formula	space group	lab value	method	remark	result
BaSrAl4O8	Imm2	-	HSE	-	calculated smallest direct gap 6.44 eV
Gd2HgO4 (gadolinium mercury oxide)	C2/m	-	HSE	-	calculated smallest direct gap 3.91 eV; crystallographic density D_x 8.83 g/cm³; ΔE vs. competing phases -28 meV atom⁻¹
BaZnOS (barium zinc oxysulfide)	Cmcm	-	HSE	-	calculated smallest direct gap 3.76 eV
ZnMoO4 (zinc molybdate)	P2/c	band gap 3.22 eV (wolframite)	HSE	-	calculated smallest direct gap 3.57 eV
MnHfF6	Fm-3m	-	HSE	-	calculated smallest direct gap 6.29 eV
Na2B2Se7	C2/c	-	HSE	-	calculated smallest direct gap 2.59 eV
MgGaAlSe4 (magnesium gallium aluminum selenide)	I-4	-	HSE	-	calculated smallest direct gap 3.27 eV
zinc-blende beryllium polonide	F-43m	-	HSE	-	calculated smallest direct gap 2.53 eV; calculated E_g^SOC 1.37 eV
CoPTe	Pbca	-	r²SCAN	-	calculated smallest direct gap 0.57 eV
MgCr3VS8	R3m	-	HSE	-	calculated smallest direct gap 1.32 eV; crystallographic density D_x 3.31 g/cm³; ΔE vs. competing phases 96 meV atom⁻¹
Ti2VO4 (titanium vanadium oxide)	Imma	-	HSEsol	-	calculated smallest direct gap 1.82 eV; crystallographic density D_x 4.62 g/cm³; ΔE vs. competing phases 54 meV atom⁻¹
Ba2La2MgTiO8	Cmmm	-	HSE	-	calculated smallest direct gap 4.45 eV; calculated E_g^SOC 4.33 eV; crystallographic density D_x 6.20 g/cm³; ΔE vs. competing phases 50 meV atom⁻¹
TlO(OH)	Pmn2_1	-	HSE	-	calculated smallest direct gap 1.17 eV
RbSc5Te8 (rubidium scandium telluride)	C2/m	-	HSE	-	calculated smallest direct gap 1.23 eV
Mg3ZnTe4 (magnesium zinc telluride)	P-43m	-	HSE	-	calculated smallest direct gap 2.82 eV
InSiTe3	R-3	-	HSE	-	calculated smallest direct gap 1.29 eV; calculated E_g^SOC 1.00 eV
Zr2ON2	C2/m	-	HSE	-	calculated smallest direct gap 3.16 eV
MgAu2SnS4 (magnesium gold tin sulfide)	P-42m	-	HSE	-	calculated smallest direct gap 0.63 eV; calculated E_g^SOC 0.51 eV
Ga2SbP	I-42d	-	HSE	-	calculated smallest direct gap 1.71 eV
Zn2SnS4 (zinc tin sulfide)	I-42m	-	HSE	-	calculated smallest direct gap 2.82 eV
LaNd3O6 (lanthanum neodymium oxide)	R-3	-	HSE	4f levels left out	calculated smallest direct gap 5.02 eV
Bi2TeS2	R3m	-	HSE	-	calculated smallest direct gap 1.15 eV; calculated E_g^SOC 0.31 eV
NaSr3RuO6	R-3c	-	HSE	-	calculated smallest direct gap 2.93 eV
Y2(SeO3)2(SeO4)	C2/c	-	HSE	-	calculated smallest direct gap 5.20 eV; crystallographic density D_x 4.64 g/cm³; ΔE vs. competing phases 45 meV atom⁻¹